CdHgSe2 (space group P-4m2, tetragonal), (001)-plane biaxial strain: -1% by PET-OMAD-S (machine-learned potential) → V/N 28.3 Å3/atom
orthorhombic PtSi (space group Pnma), +2% uniaxial strain along [100] by PBE → maximum distance from Si to its first-shell neighbors 2.902 angstrom, strain averaged over the two transverse directions -0.604 %